First-principles data

With r2SCAN, we obtain for a Hf-for-La substitution (Hf_La) in tetragonal La2Cu2O5 in P4_2/m (1 in 8) an electronic DOS in a window of about ±0.4 eV centered on the Fermi energy of 0.354 states/eV per atom.
With r2SCAN, we obtain for neutral N in an interstitial position (N_i) in hexagonal Ti5Si3O in P6_3/mcm (36-atom cell, from the pure elements) a defect formation energy of -0.14 eV.
With PBEsol+DMFT, we obtain for a Nb-for-vanadium substitution (Nb_V) in monoclinic MgCu2V2O8 in C2/m (1 in 4) (remark: not the ground state) a highest long-lived on-site d-electron moment in the paramagnetic (PM) phase of 0.795 μ_B and a maximum short-time (τ = 0) d-shell moment of 1.439 μ_B.
With PBEsol, we obtain for an In-for-Sn substitution (In_Sn) (site 1 of 3) in tetragonal Ir5Sn7 in I4mm (1 in 21) a substitution energy of 0.43 eV.
With PBEsol, we obtain for the (100) surface plane of tetragonal LaSb2 in P4/nmm (13.6 Å film) a work function φ of 2.97 eV.
Calculations on the (100) surface of Sc5GeSe5 in C2/m (11.4 Å film) with HSE06 yield an electronic DOS in a window of about ±0.2 eV centered on the Fermi energy of 0.272 states/eV per atom.
Calculations on a slab model of the (110) surface of ordered Hg0.5Zn0.5S (about 8 Å thick (on the ordered crystal's own axes)) with r2SCAN yield an ionisation energy of 6.05 eV.
With PBEsol, we obtain for a Mn-for-Ru substitution (Mn_Ru) in tetragonal MgRuAs in P4/nmm (1 in 8) a substitution energy of 0.35 eV.
With PBEsol, we obtain for the (001) surface plane of orthorhombic BaAg2HfSe4 in I222 (12.7 Å film) an ionisation energy of 5.03 eV.
Calculations on the (11-20) surface of PdTe in R3m (22.1 Å film) with r2SCAN+rVV10 yield a work function φ of 4.96 eV.
With MACE-MPA-0 (machine-learned potential), we obtain for monoclinic BaLa5Sb6 in C2/m a ΔEf of -1.19 eV atom⁻¹.
With HSE06+D3(BJ), we obtain for a Mg-for-Ti substitution (Mg_Ti) in 1T-TiSe2 (1 in 9) a substitution energy of 2.32 eV.
Calculations on the (110) surface plane of tetragonal La2H5 in I4_1/amd (7.8 Å film) with r2SCAN yield an electronic DOS in a window of about ±0.2 eV centered on the Fermi energy of 0.219 states/eV per atom.
With PET-OMAD-S (machine-learned potential), we obtain for tetragonal Tl2WBr6 in I4/m a K0 of 18 GPa.
With vdW-DF-cx, we obtain for the (100) surface of CdZnO2 in Pna21 (5.9 Å film) an ionisation energy of 5.59 eV.
With r2SCAN+rVV10, we obtain for a Se-for-O substitution (Se_O) (site 3 of 3) in triclinic La3SnO3 in P-1 (1 in 12) (remark: doubtful) an electronic DOS in a window of about ±0.4 eV centered on the Fermi energy of 0.213 states/eV per atom.
With optB88-vdW, we obtain for the (110) surface of Au4Ag3Al in P4/mmm (4.2 Å film) (remark: doubtful: it includes the strain energy of another functional's geometry) a surface energy σ of 1.03 J/m².
Calculations on a neutral Zn antisite on the Al site (Zn_Al) in orthorhombic Ca5Zn2Al in Fmmm (32-atom cell, from the pure elements) with PBEsol yield a defect formation energy of 0.15 eV.
With r2SCAN+rVV10, we obtain for the (11-20) surface of LaIrCoO6 in P312 (10.1 Å film) (remark: doubtful: the run may have ended in a false, metastable or unconverged electronic or spin state) a work function φ of 5.98 eV.
Calculations on the (110) surface plane of NaCl-type SnAs (12.1 Å film) with r2SCAN yield a calculated bandgap energy of 0.00 eV.
Calculations on the (11-20) surface plane of trigonal ordered K1.5Na1.5Bi in P3m1 (14.1 Å film) with HSE06 yield an EA of 2.51 eV.
Calculations on a neutral P interstitial in InGa3Al2P6 in C2 (36-atom cell, from the pure elements) with PBEsol yield a defect formation energy of 2.86 eV.
With rVV10, we obtain for a P-for-S substitution (P_S) (4-fold site) in orthorhombic Bi2OS2 in Cmme (1 in 12) a cell parameter a of 5.672 Å, a b-axis lattice constant of 5.658 Å, a c of 14.16 Å, an average bond length at the dopant site (4 nearest neighbors) of 2.869 Å and a volumetric strain based on volume per atom of -0.151 %.
Calculations on monoclinic LiCu2TaSe2S2 in P2 with r2SCAN yield a volume per atom of 24.1 Å³/atom.